DFT results

reaction Rh(EtCp)(chd)* → Rh(cyclo[C(CHCH3)CHCHCHCH])(chd)* + H* on Rh(211) precovered with 7.9 O per nm², 1.78 nm² cell, chd: 1,3-cyclohexadiene / rev-vdW-DF2 (remark: the layer rearranges into a higher form than its reference, and a lower one may exist) / C-H bond length in the transition state (breaking bond) 1.49 Å / abs(ν_imag) at the TS, rigid slab 917 cm-1 / net atomic Bader charges summed over the adsorbate in the transition state 0.53 e / E_ZPE(TS) − E_ZPE(IS) -0.15 eV